* reaction Ru(hfac)* + O* → Ru(CF3C(O)CC(CF3)O)* + OH* on Ru(0001), hfac: hexafluoroacetylacetonate: rev-vdW-DF2 (remark: the barrier may be far too high, as the path may not begin at the reactant's lowest pose) C-H distance in the transition state (breaking bond) 1.42 Å, H-O distance in the transition state (forming bond) 1.30 Å, magnitude of the transition state's imaginary frequency (rigid slab) 1482 cm-1, net Bader charge on the adsorbate in the transition state -1.59 e, zero-point correction to the forward barrier -0.16 eV
* the gas-phase dissociation GaMe(NMe2)2 → Ga(NMe2)2 + CH3: r2SCAN-D4//ωB97X-D3(BJ) (remark: not checked against measurements) bond dissociation energy at 0 K 2.98 eV
* sixth transition state in the aqueous cleavage of the Si-N bond of Si(OSiH3)(NH2)2-NHSiH3 (a cluster model of silicon oxynitride) by acid hydrolysis with H3O⁺, 3 further explicit waters, etchant at 1 mol/L, associative path; at this point: Si-N breaks: ωB97M-V/SMD//B3LYP-D4 Si-N Wiberg bond order (bond to the leaving group) 0.16, intrinsic atomic orbital charge on the central Si 1.80 e, intrinsic atomic orbital charge on the leaving N -0.99 e
* aqueous Si-Ge scission with F⁻ as the etching species (SiH$_{2}$F-GeH$_{3}$ cluster for SiGe), 3 additional explicit H₂O, etchant at 1 mol L⁻¹, associative reaction path: DLPNO-CCSD(T)/CBS//B3LYP-D4 plus ωB97M-V/SMD solvation (remark: this method missed its lab check) Gibbs energy of the reactant complex relative to the separated reactants (25 °C) 40.6 kJ/mol, Gibbs energy of the first intermediate relative to the separated reactants (adduct, 25 °C) 6.0 kJ/mol, Gibbs energy of the second intermediate relative to the separated reactants (adduct, 25 °C) 49.5 kJ/mol, Gibbs energy of the third transition state relative to the separated reactants (Si-Ge breaks, 25 °C) 53.0 kJ/mol, Gibbs energy of the third intermediate relative to the separated reactants (with the bond broken and a new group on the center, 25 °C) 25.3 kJ/mol, Gibbs energy of the fourth transition state relative to the separated reactants (H transfer, 25 °C) 33.9 kJ/mol
* non-crystalline SiO$_{2}$ with 4.1 surface OH groups per square nanometer, bis(cyclopentadienyl)ruthenium adsorbed, surface cell area 1.45 nm²: r2SCAN+rVV10 (remark: not checked against measurements; one patch of a glass that a learned potential made; the slab has a lower form) molecular adsorption energy (negative if bound) -1.04 eV
* self-trapped holes (a peroxide at charge +2) in amorphous In-Ga oxide (In:Ga = 3:1), on atoms within a few Å of an O site at the top of the valence band, originally bonded to Ga at 1.90 Å, In at 2.13 Å, In at 2.18 Å: r²SCAN (remark: a learned potential made the glass; not checked against measurements, and a related check on crystals missed; a single hole may be bound too weakly; one site in one model; includes a lasting rearrangement of the glass) transition level below conduction band (+2/+1) 0.91 eV, transition level above valence band (+2/+1) 0.41 eV
* BaAg5 [P6/mmm]: r²SCAN (remark: not checked against measurements) squared Drude plasma energy (along a) 14.9 eV², squared Drude plasma energy (along c) 49.4 eV²
* P in place of one Nb atom 3.3 Å below the Si-terminated NbSi2(10-12) surface, P relaxes off the site: RPBE on rescaled rev-vdW-DF2 geometries (remark: the same calculation in rev-vdW-DF2 missed its lab check on pure metals; metastable, as a structure with a displaced host atom lies lower) substitution energy (P taken from gaseous PH3 minus 3/2 H2, Nb returned to solid Nb) 3.48 eV